At the r²SCAN level, WZnO4 (space group P2/c, No. 13) (+2.4% strain along the [001] axis, no transverse cell relaxation) shows an energy relative to the unstrained structure of 5.696 meV/atom and an axial stress under uniaxial loading (tensile positive) of 6.780 GPa.

According to LDA, Hg2Cd4S4TeSe (space group P1, No. 1) (+3% (001) biaxial strain) has an energy relative to the unstrained structure of 12.69 meV/atom and an average in-plane stress (σ_xx + σ_yy)/2 (tensile > 0) of 2.545 GPa.

According to SevenNet-0 (machine-learned potential), Ca4As2BrI (space group R-3m) (+1.5% shear strain between [11-20] and [1-100]) has an energy relative to the unstrained structure of 0.356 meV/atom and a stress in shear of 0.251 GPa.

According to PBEsol, LiCsI2 (space group P4/nmm, No. 129) (-1.5% axial strain in the [001] direction) has an energy relative to the unstrained structure of 0.704 meV/atom and an axial stress under uniaxial loading (tensile positive) of -0.387 GPa.

According to LDA, Hf2S3Se (space group Pm, No. 6) (-0.75% (100) biaxial strain) has an energy relative to the unstrained structure of 1.674 meV/atom and an average in-plane stress (σ_xx + σ_yy)/2 (tensile > 0) of -1.317 GPa.

According to GFN1-xTB (tight binding), Al2GaIn2P5 (space group I-4m2, No. 119) (+2.25% shear deformation between [110] and [001]) has an energy relative to the unstrained structure of 1.464 meV/atom and a stress in shear of 0.901 GPa.

According to r²SCAN, Al2BP2As (space group P3m1) (+1% biaxial strain in the (0001) plane) has an energy relative to the unstrained structure of 2.308 meV/atom and an average in-plane stress (σ_xx + σ_yy)/2 (tensile > 0) of 2.021 GPa.

At the r2SCAN+SOC level, ε-SnAg3 (space group Pmmn, No. 59) (-0.75% axial strain in the [010] direction) shows an energy relative to the unstrained structure of 0.216 meV/atom and an axial stress under uniaxial loading (tensile positive) of -0.598 GPa.

According to MACE-MPA-0 (machine-learned potential), Ba2Au4ZnGaIn2 (space group C222) (+1% biaxial strain in the (001) plane) has an energy relative to the unstrained structure of 0.833 meV/atom and an average in-plane stress (σ_xx + σ_yy)/2 (tensile > 0) of 0.526 GPa.

According to MS-B86bl, AgAlSiSe4 (space group I-4) (-2% uniaxial strain along [001]) has an energy relative to the unstrained structure of 0.860 meV/atom and an axial stress under uniaxial loading (tensile positive) of -0.501 GPa.

According to HSE06, famatinite Cu3SbS4 (space group I-42m, No. 121) (-2% axial strain in the [100] direction) has an energy relative to the unstrained structure of 1.230 meV/atom and an axial stress under uniaxial loading (tensile positive) of -0.983 GPa.

According to Hartree-Fock, Th3P4-type Zr3N4 (+2% biaxial (001) strain at constant perpendicular cell length) has an energy relative to the unstrained structure of 5.209 meV/atom and an average in-plane stress (σ_xx + σ_yy)/2 (tensile > 0) of 2.494 GPa.